DFT results

formula  symmetry  system  method  remark  result  observed
Mg3CuAl3Ge2  P-62m  (10-10) surface, 11.6 Å film  DFT (PBEsol)  -  electronic DOS in a window of about ±0.2 eV centered on the Fermi energy 0.279 states/eV per atom  -
ScY2La3Te6  C2/m  neutral tellurium vacancy defect (next to 3 La, 1 Sc and 2 Y), 36-atom cell, chemical potentials of the pure elements  r2SCAN meta-GGA  -  ΔEf 4.07 eV  -
AlRu3Ta4  P4/mmm  (110) surface, film 4.2 angstroms in thickness  HSEsol  -  work function 4.45 eV  -
Ca2RhGeSn  C2/m  -  DFT (PBEsol)  -  electronic DOS in a window of about ±0.2 eV centered on the Fermi energy 0.440 states/eV per atom; G_VRH 36.90 GPa; isotropic Young's modulus in the Voigt–Reuss–Hill (VRH) scheme 92.41 GPa; Poisson's ratio (Hill) 0.252; polycrystalline longitudinal sound velocity 4.522 km/s; transverse elastic wave velocity in the polycrystal 2.603 km/s  -
CdMgTe2  Cm  antimony substitutional on cadmium (site 1 of 2), site fraction 1/12  HSE06 hybrid DFT  -  energy of substitution 2.58 eV  -
Mn4ZrCaSi4  P4/mmm  aluminum substitutional on silicon (site 2 of 2), site fraction 1/16  r2SCAN meta-GGA  doubtful: the average over energy may be far from the value at the Fermi level itself, and can even change the other way  spin polarization near the Fermi level -32.36 %  -
ThBrCl  P21/m  iodine substitutional on bromine, site fraction 1/8  r²SCAN+D3(BJ)  -  a 6.304 angstrom; unit-cell edge length b 3.650 angstrom; lattice constant c 7.463 angstrom; ⟨d⟩ from the doped site to its 3 NNs 3.188 angstrom; change in average atomic volume 2.178 %  -
Ir2CaGe2  I4/mmm  iron substitutional on iridium, site fraction 1/10  r2SCAN meta-GGA  -  electronic DOS in a window of about ±0.4 eV centered on the Fermi energy 0.315 states/eV per atom  -
Y2NBi  -  (100) surface slab, roughly 11 angstroms thick, using the ordered phase's crystallographic axes, outermost yttrium atoms replaced by aluminum  HSE06 hybrid DFT  -  calculated VBM–CBM gap 0.00 eV  -
La4Te7  Cmm2  Br substituting for Te (5-fold site), 1 in 21  r2SCAN meta-GGA  -  a 9.057 angstrom; unit-cell edge length b 9.057 angstrom; lattice constant c 9.142 angstrom; ⟨d⟩ from the doped site to its 5 NNs 3.373 angstrom; change in average atomic volume -0.214 %  -
gamma2-Al8Cr5  -  germanium substitutional on aluminum (next to 9 Al and 3 Cr), site fraction 1/16  MACE-MPA-0 (machine-learned potential)  -  energy of substitution 0.21 eV  -
cubic Laves phase Cr2Nb  -  iridium substitutional on chromium, site fraction 1/16  SCAN  -  electronic DOS in a window of about ±0.4 eV centered on the Fermi energy 1.121 states/eV per atom  -
TiZr4Hf3N8  R-3m  selenium substitutional on nitrogen (next to 3 Hf and 3 Zr), site fraction 1/16  r²SCAN+SOC  doubtful: it includes the strain energy of another functional's geometry  energy of substitution 5.06 eV  -
Y4Al2O  I4/mmm  (100) surface, 6.8 Å film  r2SCAN meta-GGA  -  electronic DOS in a window of about ±0.2 eV centered on the Fermi energy 0.924 states/eV per atom  -
Al3Cu3Ti2  Pmmm  mercury substitutional on aluminum (site 2 of 3), site fraction 1/12  HSE06 hybrid DFT  -  electronic DOS in a window of about ±0.4 eV centered on the Fermi energy 0.562 states/eV per atom  -
Al3ZnSc2  Pmm2  neutral scandium vacancy defect (next to 10 Al, 2 Sc and 2 Zn), periodic cell with 36 atoms  DFT-LDA  -  electronic DOS in a window of about ±0.4 eV centered on the Fermi energy 0.545 states/eV per atom  -
cadmium telluride  Pbca  (010) surface, film 9.2 angstroms in thickness  DFT (PBEsol)  -  calculated VBM–CBM gap 1.67 eV  bulk CdTe (cubic, F-43m): band gap = 1.45 eV
AuBa2O2Br  R-3m  neutral bromine vacancy defect, periodic cell with 24 atoms  r2SCAN meta-GGA  -  calculated max. energy gap near EF 1.873 eV; calculated energy separation between the highest filled and lowest empty states 0.336 eV  -
CoAuO2  R-3m  (11-20) surface, film 7.2 angstroms in thickness  DFT (PBEsol)  -  magnetic moment 0.22 μB/atom  -
La3GaO  C2/m  (110) surface, 12.4 Å film  MACE-MPA-0 (machine-learned potential)  -  surface energy σ 0.74 J/m2  -
Ir2CaBa3O9  P-3m1  -  r2SCAN meta-GGA  -  electronic DOS in a window of about ±0.4 eV centered on the Fermi energy 0.260 states/eV per atom; spin polarization near the Fermi level -53.65 %; maximum local spin moment 0.942 Bohr magnetons  -
Cs2SrSn2Se4  C2/m  neutral Se vacancy (7-fold site), 27-atom cell  DFT (PBEsol)  -  calculated max. energy gap near EF 0.614 eV; calculated energy separation between the highest filled and lowest empty states 0.614 eV  -
CoNi3  P-6m2  -  SevenNet-0 (machine-learned potential)  -  E_f 0.04 eV atom⁻¹  -
body-centered cubic vanadium  -  substitutional antimony atom, site fraction 1/32  r²SCAN+SOC  -  electronic DOS in a window of about ±0.4 eV centered on the Fermi energy 1.429 states/eV per atom  -